r2SCAN molecular dynamics gives the recoil ejection of Si from the surface of Si(111), with one CH3 on each top Si atom (kick along the outward normal to the Si atom, which has 4 Si-Si bonds to the surface and lies 3.09 Å below the highest atom, 1.15 nm² cell at 0 K, one trajectory after a recoil of 16.5 eV) a mag. moment on the Si (atomic spheres, 5.14 fs) of 0.00 μ_B, a mag. moment on the Si (atomic spheres, 10.62 fs) of 0.00 μ_B, a mag. moment on the Si (atomic spheres, 15.57 fs) of 0.19 μ_B, a mag. moment on the Si (atomic spheres, 22.27 fs) of 0.16 μ_B, a mag. moment on the Si (atomic spheres, 30.32 fs) of 0.05 μ_B and a mag. moment on the Si (atomic spheres, 37.8 fs) of 0.12 μ_B.
r2SCAN molecular dynamics gives the recoil ejection of Si from the surface of clean (100) surface of Si0.5Ge0.5 with a p(2×2) arrangement of buckled dimers (kick along the outward normal to the Si atom, which has 2 Si-Ge and 1 Si-Si bonds to the surface and lies 0.90 Å below the highest atom, 1.22 nm² cell at 0 K, one trajectory after a recoil of 6.718 eV) a mag. moment on the Si (atomic spheres, 88.49 fs) of 0.52 μ_B, a mag. moment on the Si (atomic spheres, 116.31 fs) of 0.55 μ_B and a mag. moment on the Si (atomic spheres, 156.06 fs) of 0.56 μ_B.